Simulation summary

## a free-standing (001) film of 4 cation layers cut from polar orthorhombic (Pca21) ZrO2, polar axis c, bare, faces named by its polarization as cut
one-shot HSE06 on r2SCAN+rVV10 orbitals and geometries results
remark: not checked against measurements; the film left that phase as it relaxed, and what it became depends on the search; the k-mesh can miss a band edge
ionisation potential at the positive polar surface: 8.13 eV
VBM depth below the vacuum level of the negative polar face: 8.13 eV
electron affinity χ of the positively poled surface: 2.94 eV
electron affinity (negative polarization face): 2.94 eV
calculated E_gap (counting any surface states): 5.19 eV

## slab model of the orthorhombic Pca21 Hf0.5Zr0.5O2 (001) surface (free-standing, 6 cation layers), slab with 2 O replaced per side in a 26 Å² cell (2 F per replaced atom), c as the polar axis, Hf planes alternating with Zr planes, positive/negative faces defined as cut
one-shot HSE06 on r2SCAN+rVV10 orbitals and geometries results
remark: not checked against measurements; the film left that phase as it relaxed, and what it became depends on the search; the k-mesh can miss a band edge
ionisation potential at the positive polar surface: 8.54 eV
VBM depth below the vacuum level of the negative polar face: 8.54 eV
electron affinity χ of the positively poled surface: 2.89 eV
electron affinity (negative polarization face): 2.89 eV
calculated E_gap (counting any surface states): 5.64 eV